With r2SCAN+SOC, we obtain for the Ruddlesden-Popper TiSr2O4 (100) surface (9.7 Å film) a surface energy of 1.17 J/m².